{"formula": "2×1-reconstructed clean Si(001)", "case": "reaction Si4H10(g) → Si2H5* + Si2H5* (dissociative adsorption; the two halves go to the two atoms of one dimer) at whichever two nearby dimer atoms give the lowest path (bare Si and bare Si), surface supercell of 2.36 nm²", "xc": "rev-vdW-DF2//r2SCAN+rVV10", "remark": "not checked against measurements", "adsorption energy of the reactant before it reacts (negative values mean binding) [eV]": -0.94, "overall reaction energy, from the separated reactants to the product [eV]": -2.70, "product energy referenced to the separated reactants, at the energetically preferred site found [eV]": -2.75}
{"formula": "low quartz SiO2(10-10) with 7.6 vicinal silanols per square nanometre", "case": "etch step (*O)SiF3 + HF(g) → *OH + SiF4(g) (HF breaking the last Si-O back bond, with a neighbouring group of the surface as the proton's relay; once the site has reacted with 2 HF), in-plane cell area of 1.31 nm²", "xc": "RPBE//r2SCAN+rVV10", "remark": "not checked against measurements", "ΔE_ads prior to reaction (< 0 when bound) [eV]": -0.17, "net energy change from separated reactants to separated products at the best site located [eV]": -0.85}
{"formula": "otherwise H-covered Ge(001)-2×1", "case": "reaction Si3H8(g) → Si3H7* + H* (dissociative adsorption) at the two atoms of one dimer (bare Ge and bare Ge), 2.56 nm² cell", "xc": "HSE06-D3(BJ)//r2SCAN+rVV10", "remark": "not checked against measurements", "adsorption energy of the reactant before it reacts (negative values mean binding) [eV]": -0.85, "overall reaction energy, from the separated reactants to the product [eV]": -2.20}
{"formula": "β-Si3N4(0001) with 6.0 NH2 and 6.0 NH per nm²", "case": "etch step (*N)2(*NH)Si(SH) + HCl(g) → (*N)2(*NH)SiCl + H2S(g) (HCl replacing SH), 1.50 nm² cell", "xc": "HSE06-D3(BJ)//r2SCAN+rVV10 with a CCSD(T) cluster correction", "remark": "not checked against measurements; a proton is already shared or passed in the adsorbed state", "ΔE_ads prior to reaction (< 0 when bound) [eV]": -0.81}